Calculated properties

Pt substituting for Ir in Ta2NbIr in P42/mmc (1 in 8) was studied in HSE06, where its energy of substitution equals 0.2 eV.
Within MS0, a Ge-on-Al substitution in ordered In$_{0.75}$Al$_{0.25}$As$_{0.25}$Sb$_{0.75}$ in #25 (1 out of 4) is found to have a computed energy gap between occupied and unoccupied states of 0.000 eV.
Within BEEF-vdW, the RhAuIn$_{4}$(101) surface in #123 (11.1 Å slab) is found to have a D(E) averaged from about 0.2 eV below to about 0.2 eV above E$_{F}$ of 0.550 states/eV per atom.
the SrIrSi(001) surface in #198 (9.7 Å slab) was studied in HSEsol, where its computed band-gap energy equals 0.0 eV.
CaRuC in #129 was studied in PBEsol+DMFT, where its highest long-lived on-site d-electron moment in the paramagnetic (PM) phase equals 0.000 Bohr magnetons, its highest instantaneous on-site magnetic moment of the d electrons equals 1.484 Bohr magnetons and its quasiparticle mass enhancement equals 1.046.
the VIr$_{2}$Zn(110) surface in #123 (7.9 Å slab) was studied in HSE06 (remark: doubtful: it includes the strain energy of another functional's geometry), where its surface formation energy equals 2.6 J m-2.
Within r2SCAN, ZnGeSbAs in #24 is found to have a G$_{Hill}$ of 37.08 GPa, a modulus of elasticity (Hill average) of 92.40 GPa, a maximum phonon frequency at Γ (simulation cell) of 250.2 cm^-1, an alloy formation enthalpy from the I$\bar{4}$2d parent compounds ZnGeAs$_{2}$ and ZnGeSb$_{2}$ of 31.38 meV atom⁻¹, a Voigt-Reuss-Hill Poisson ratio ν$_{VRH}$ of 0.246 and a polycrystalline P-wave velocity of 4.476 km s⁻¹.
A Hf-on-Sc substitution (next to 1 Cu and 7 Pd) in Sc$_{3}$Pd$_{2}$Cu in #164 (1 out of 18) was studied in r2SCAN, where its D(E) averaged from about 0.4 eV below to about 0.4 eV above E$_{F}$ equals 0.676 states/eV per atom.
Within r2SCAN, a neutral Se-on-As antisite defect (site 2 of 2) in Y$_{8}$As$_{4}$PSe$_{3}$ in #166 (32-atom supercell) is found to have a D(E) averaged from about 0.4 eV below to about 0.4 eV above E$_{F}$ of 0.308 states/eV per atom.
Within LDA, a 2D sheet of Pb$_{2}$HgO$_{2}$Cl$_{2}$ in #12 (1L) is found to have an E$_{vac}$ − E$_{CBM}$ of 3.3 eV.
Rb$_{2}$NbBr$_{4}$I$_{2}$ in #139 was studied in r²SCAN+SOC (remark: doubtful: a missing or small moment may come from starting with too little spin, or none), where its D(E) averaged from about 0.4 eV below to about 0.4 eV above E$_{F}$ equals 0.733 states/eV per atom.
the Mg$_{5}$ZnO$_{6}$(110) surface in #115 (4.0 Å slab) was studied in HSE06, where its E$_{vac}$ − E$_{CBM}$ equals 2.9 eV.
Within r2SCAN, an In-on-Cr substitution (site 2 of 2) in TiCrN$_{2}$ in #164 (1 out of 12) (remark: not the ground state) is found to have a lattice constant a of 2.997 Å, a c-axis lattice parameter of 14.52 Å, a mean distance between the dopant and its 6 nearest neighbours of 2.214 Å and a volumetric strain based on volume per atom of 1.500 %.
Within MS2, Sr$_{2}$FeRuO$_{6}$ in #225 is found to have a V/N of 12 A^3/atom.
Within r2SCAN, SrAuAg$_{2}$ in #160 is found to have a D(E) averaged from about 0.4 eV below to about 0.4 eV above E$_{F}$ of 0.309 states/eV per atom.
Within HISS, ordered ScOCl$_{0.5}$Br$_{0.5}$ in #25 (remark: doubtful) is found to have an effective mass of electrons of 1.70 m0.
Within PBEsol, a neutral Zn-on-Ca antisite defect in Ca$_{2}$Zn$_{6}$Si$_{3}$ in #157 (33-atom supercell) (remark: doubtful: the cell's symmetry or starting geometry may have kept it from a lower structure) is found to have an average nearest-neighbor outward relaxation at the defect site of -0.032 Å and a largest displacement magnitude among host-lattice atoms of 0.117 Å.
Within r2SCAN, a Sn-on-Zr substitution (next to 3 C) in Zr$_{3}$AlCN in #164 (1 out of 18) is found to have a D(E) averaged from about 0.4 eV below to about 0.4 eV above E$_{F}$ of 0.367 states/eV per atom.
AuAg$_{4}$Sn in #38 was studied in HSE06, where its D(E) averaged from about 0.2 eV below to about 0.2 eV above E$_{F}$ equals 0.222 states/eV per atom.
The (101) surface of LaCr2P2 in I4/mmm (7.1 Å film) was studied in r2SCAN, where its D(E) averaged from about 0.2 eV below to about 0.2 eV above E$_{F}$ equals 0.568 states/eV per atom, its near-E$_{F}$ spin polarization equals -21.22 % and its maximum spin magnetic moment on a single atom equals 3.448 Bohr magnetons.
Within TM, ordered SnS$_{1.5}$Te$_{0.5}$ in #156 is found to have a D(E) averaged from about 0.4 eV below to about 0.4 eV above E$_{F}$ of 0.214 states/eV per atom.
Within r²SCAN+SOC, a neutral vacant Ca site in Ca$_{2}$HfIr$_{3}$ in #194 (36-site supercell, all Δμ = 0 relative to the elemental phases) (remark: doubtful: it includes the strain energy of another functional's geometry) is found to have an energy of formation of 2.1 eV.
Neutral interstitial Sr in ordered Ba$_{0.5}$Sr$_{2.5}$Mg$_{2}$ in #123 (40-site supercell, all Δμ = 0 relative to the elemental phases) was studied in r2SCAN, where its energy of formation equals 1.6 eV.
Within MEAM (force field), Co2Fe in I4/mcm is found to have a V/N of 12 A^3/atom.